First-principles data

crystal; space group; system; method; remark; result
monoclinic zirconium(IV) oxide; -; N_{O}, at the O site with 3 Zr neighbors (average distance 2.09 Å), spin moment 1 μB in the 0 charge state and 0 μB in the -1 charge state, with the -1 charge state in a metastable structure; HSE06 + one-dimensional multiphonon theory; "one charge is never the lowest (negative U); the host also self-traps holes; other routes probably dominate; near or past the s-wave limit, so it only shows fast capture; such values missed their lab check badly, and real capture can be far faster"; "hole capture cross section by direct multiphonon emission at room temperature for the defect in charge state -1 4.5e-15 cm²; hole capture cross section by direct multiphonon emission at 450 K for the defect in charge state -1 6.7e-15 cm²; Cp (300 K, direct multiphonon capture, defect charge q = -1 before capture) 2.9e-08 cm³/s; activation energy of the hole capture cross section near 300 K for charge state -1 0.02 eV"
bulk ScF3; Pm-3m; etch reaction ScF3(s) + 2 CH3CN(g) → ScF3(CH3CN)2(g); RPBE//r2SCAN+rVV10; only r2SCAN+rVV10 has a lab check's verdict; overall reaction energy per removed atom 1.06 eV
RhSi (rhodium monosilicide); Pnma; Ir_{Rh}; optB86b-vdW on r2SCAN geometries; not checked against measurements; heat of solution of iridium (references: bulk Ir and bulk Rh) 0.22 eV
a Si dangling bond (backed by three N) with As in place of the Si near the interface of Si3N4 on the polar faces of GaN; -; 1.0 Å into the amorphous Si3N4 from interface 2, the N face, (000-1), of GaN against Si3N4; HISS; "one site in one model; shallow levels aren't counted; includes a wider rearrangement of the stack"; "preferred charge state in the p-type limit (Fermi level at the GaN VBM) 1 e; stable charge state at the CBM of GaN -2 e"
near-interface C_O plus H in an a-HfO2/a-InGaZnO4 stack; -; 3.7 Å deep in a-InGaZnO4, measured from interface 2; DFT-r2SCAN; "one site in one model; one charge is only metastable; the passivant doesn't stay bonded at the defect; includes a wider rearrangement of the stack; its depth differs with its charge; the same calculation in HSE06 missed its lab check"; Fermi level above the amorphous InGaZnO4 VBM at which charge states +5 and +3 have equal formation energy 2.73 eV
ZnSe (zinc monoselenide); F-43m; nitrogen on the selenium sublattice at the Zn-core 30° Shockley partial dislocation, Burgers vector 1/6⟨112⟩, line along ⟨110⟩, glide plane (111), core structure: glide set, unreconstructed, one defect per 16.0 Å of line; DFT-r2SCAN; -; "nearest-neighbor distance of N at the dislocation core, charge state -1 1.90 Å; Löwdin atomic charge of N at the dislocation core (defect charge state -1) -1.63 e; separation between the most favourable binding site and the centre of the dislocation core in charge state -1 2.5 Å; excess Voronoi volume of its most stable site in the clean dislocation core, for charge state -1 -1.7 %"
4H-carborundum; P63mc; Ag_{i}, 4H polytype, charge 0, spin 1/2, about Cs symmetry, nucleus: Ag with 5 C at 2.00 to 2.44 Å and 5 Si at 2.15 to 2.46 Å, part of the defect, 2.15 Å from the atom with the most spin; PBEsol on HSE06 geometries; this charge is never the stable one; Voronoi atomic spin population ρ 0.019 electrons
bixbyite In2O3; Ia-3; Tc on In's site, charge +2, spin 1, on the In site with 6 O at a mean 2.19 Å, about C2 symmetry, nucleus: In with 6 O at 2.15 to 2.34 Å, 3.4 Å from the atom with the most spin, mean of 2 alike; DFT-HSE06; the isotropic part lacks core polarization; "smallest-magnitude principal value of the ¹¹⁵In hyperfine tensor 55.1 MHz; intermediate-magnitude principal value of the ¹¹⁵In hyperfine tensor 55.4 MHz; ¹¹⁵In hyperfine A-tensor eigenvalue with the largest absolute value 60.6 MHz"